Calculated properties

With HSE06 with spin-orbit coupling, we obtain for NaBiS₂ (#166) a difference between the direct and fundamental band gaps (HSE06+SOC) of 0.09 eV and a spin–orbit lowering of the HSE06 gap Eg of 0.64 eV. With r2SCAN, we obtain for CrRuB₈ (#18) a bulk modulus of 267 GPa. Calculations on Y(BF₄)₃ (#226) with r2SCAN yield an area-weighted mean surface energy from the Wulff construction of 0.22 J m-2, a surface area fraction of the dominant form on the equilibrium crystal shape of 100 %, a Wulff shape flatness of 1, an elongation of the Wulff polyhedron of 1, a sphericity of the Wulff shape of 0.81 and a formation energy of a 5-nanometer particle of -3.356 eV/atom. With r2SCAN+D4, we obtain for As2Se3 (P-1) a net spin moment of 0.00 μ_B/atom. With r2SCAN+rVV10, we obtain for a (1 0 1)-oriented Tl₃ZnCl₅ surface (#140) a specific surface energy of 0.26 J m-2. Calculations on LaYO₂ (#62) with PBEsol yield a volume of 21.3 Å³/atom. Calculations on Bi₄MgS₇ (#8) with HSE06 with spin-orbit coupling yield a calculated VBM–CBM gap of 0.93 eV. Calculations on B20 RuGe (P213) (elements: metals) with r2SCAN yield a minimum site-exchange energy of two unlike atoms of 2.64 eV. Calculations on Li₂PbO₃ (#12) with r2SCAN yield a ρ of 6.88 g cm⁻³, an E_compound − E_competing phases of 9 meV atom⁻¹ and an energy of cohesion of 3.99 eV/atom. With r2SCAN, we obtain for a (2 1 1)-oriented Sc₅Pd₉ZnSn₄ surface (#82) a specific surface energy of 1.35 J m-2. Calculations on a (1 0 2)-oriented CuAlSi₂P₄ surface (#82) with r2SCAN+rVV10 (remark: may be polar) yield a specific surface energy of 1.22 J m-2. Calculations on VSb (#63) with r2SCAN yield a ρ of 6.81 g cm⁻³, an energy of cohesion of 3.86 eV/atom and a DOS at EF of 0.18 per eV per atom. With r2SCAN, we obtain for a (2 1 1)-oriented Sr₄Ti₃GeO₁₂ surface (#83) a specific surface energy of 1.24 J m-2. Calculations on KLa₂GdO₄I₂ (#123) with r2SCAN+rVV10 yield a ρ of 5.69 g cm⁻³, an E_compound − E_competing phases of 55 meV atom⁻¹ and an energy of cohesion of 5.88 eV/atom. With HSE06, we obtain for K₂TiTe₃ (#12) a calculated VBM–CBM gap of 1.35 eV. With r2SCAN, we obtain for delafossite AgRhO2 (R-3m) (elements: metals) a minimum site-exchange energy of two unlike atoms of 3.46 eV. Calculations on the (010) surface of Mg4Zn7O11 (Cc) with r2SCAN yield an E_vac − E_VBM of 5.72 eV. With r2SCAN, we obtain for Mo₂N (#194) a net spin moment of 0.00 μ_B/atom. Calculations on Co7Si18 (C2/m) with RPBE (remark: +1.26 eV and +1.45 eV on other faces) yield a RPBE adsorption energy of H relative to that of S of 1.12 eV. With an optimally tuned hybrid (PBE-based), we obtain for Cs₃Cu₃Sb₂O₈ (#166) a SR exact-exchange weight from optimal tuning of 27.9 % and a position variance ⟨r²⟩ − ⟨r⟩² of the tuning Wannier function of 1.18 Å². With r2SCAN+rVV10, we obtain for a (1 2 0)-oriented HfTi₃N₂ surface (#38) a specific surface energy of 2.63 J m-2. Calculations on Ag₃TaO₄ (#15) with HSE06 yield a calculated VBM–CBM gap of 2.14 eV. Calculations on PtIn (#198) with r2SCAN yield a shear modulus of 33 GPa and an elastic modulus of 93 GPa. With r2SCAN, we obtain for Ta₂InC (#194) a formation energy from the elements of -0.49 eV/atom.